Calculated properties

[HSE06] Ni9Pb2Ge in P-3m1 (remark: doubtful: it includes the strain energy of another functional's geometry): ΔEf = 0.03 eV atom⁻¹
[DD-RSH-CAM] zinc monosulfide in P3m1, no. 156: calculated largest Eg near the Fermi energy = 4.025 eV, calculated highest occupied to lowest unoccupied eigenvalue gap = 4.025 eV; vs observed: ZnS (phase not stated): band gap = 3.54 eV (298 K)
[PBEsol] FeIr₂Pd(112̄0) slab in R3̄m, no. 166, 5.4 Å film: density of states within about 0.2 eV of the Fermi energy = 1.287 states/eV per atom, spin polarisation in the vicinity of the Fermi level = -2.70 %, maximum local spin moment = 2.772 μ_B
[r2SCAN] Au₄Ag₅InSn₂ in P3m1, no. 156, Ga_Sn (site 1 of 2), 1 in 8: density of states within about 0.4 eV of the Fermi energy = 0.290 states/eV per atom
[HSE06] FeWO₄Cl in P4/nmm, no. 129, two-dimensional (2D) nanosheet, 1 layer (remark: not the ground state): net magnetization = 0.71 μ_B/atom
[r2SCAN] Ti₅Nb₅Mo₂ in C2/m, no. 12: density of states within about 0.4 eV of the Fermi energy = 1.359 states/eV per atom
[PBEsol+D3(BJ)] θ-aluminum(III) oxide, V_Al⁰ (4-fold site), 30-atom cell: cell spin magnetic moment = 3 μ_B, maximum local spin moment = 0.742 μ_B
[r2SCAN] CsMg₄SbBi₂ in P4/mmm, no. 123: cell length a = 4.781 Å, c = 11.61 Å
[HSE06] Sc₅In₂AlN₈ in C222, no. 21: calculated largest Eg near the Fermi energy = 1.917 eV, calculated highest occupied to lowest unoccupied eigenvalue gap = 1.917 eV
[vdW-DF-C09] YAgSn, thin (101̄0)-oriented layer, about 8 Å thick, with Zn for the outermost Ag: vacuum work function = 4.27 eV
[PET-OMat-S (machine-learned potential)] Mg4VN4 in P-43m: G_VRH = 75.89 GPa, Hill Young's modulus EH = 189.7 GPa, C11 = 239.0 GPa, C12 = 69.85 GPa, C44 = 70.60 GPa, VRH Poisson's ratio = 0.250
[r2SCAN] Ti₃Te in Pm3̄n, no. 223, Bᵢ⁰, 32-atom cell: maximum displacement of a host atom from its unrelaxed position = 0.703 Å
[r2SCAN] Fe₂Pt₃Ni₃ in Pmmm, no. 47, Bᵢ⁰, 32-atom cell, from the pure elements: E_f = 0.95 eV
[LDA] Ba₄GaTaO₈ in Cmmm, no. 65, Rb_Ba (site 1 of 2), 25% Rb: calculated largest Eg near the Fermi energy = 3.698 eV, calculated highest occupied to lowest unoccupied eigenvalue gap = 0.000 eV
[optB86b-vdW] Cu₂MoSe₄ in I4̄2m, no. 121, two-dimensional (2D) nanosheet, 4 layers: VBM depth below vacuum = 5.38 eV
[r2SCAN] CsAcS2 in R-3m, (11-20) surface, 8.9 Å film: electron affinity = 1.36 eV